DFT results

Calculations on BaCaPt (Pnma) with DFT-r2SCAN yield a net magnetic moment μ of 0.00 μ_B/atom. With DFT-r2SCAN, we obtain for Ca1 F6 Si1 (R3m) a net magnetic moment μ of 0.00 μ_B/atom. With DFT-r2SCAN, we obtain for KCdSn3 (I4mm) a net magnetic moment μ of 0.00 μ_B/atom. Calculations on Ho2TcAl (Fm-3m) with DFT-r2SCAN (remark: 4f moments left out) yield a net magnetic moment μ of 0.00 μ_B/atom. Calculations on Ir1 Sc1 Ta1 Tc1 (F-43m) with DFT-r2SCAN yield a net magnetic moment μ of 0.00 μ_B/atom. Calculations on Mo1 Rh2 Tc1 (P4/mmm) with DFT-r2SCAN yield a net magnetic moment μ of 0.12 μ_B/atom. Calculations on Os1 Sb1 Zr14 (R-3m) with DFT-r2SCAN (remark: the magnetic order is undecided) yield a net magnetic moment μ of 0.00 μ_B/atom. Calculations on Ca2AsI (R-3m) with r2SCAN+rVV10 yield a net magnetic moment μ of 0.00 μ_B/atom. Calculations on Bi2 Po1 S4 Ti2 (P-6m2) with r2SCAN+D4 yield a net magnetic moment μ of 0.00 μ_B/atom. Calculations on H2 Tc1 (P63mc) with DFT-r2SCAN yield a net magnetic moment μ of 0.00 μ_B/atom. Calculations on Cl1 N1 O1 (Pnma) with HSE06+D3 yield a net magnetic moment μ of 0.00 μ_B/atom. With rev-vdW-DF2, we obtain for I2 Pb1 (P4/nmm) a net magnetic moment μ of 0.00 μ_B/atom. Calculations on Ag2 Pb1 Th2 Tl1 (P3m1) with DFT-r2SCAN yield a net magnetic moment μ of 0.00 μ_B/atom. With DFT-r2SCAN, we obtain for As1 H1 O4 Zn2 (P1) a net magnetic moment μ of 0.00 μ_B/atom. With DFT-r2SCAN, we obtain for KRh2Ge2 (I4/mmm) a net magnetic moment μ of 0.00 μ_B/atom. With r2SCAN+U, we obtain for Li4WO5 (I4) a net magnetic moment μ of 0.00 μ_B/atom.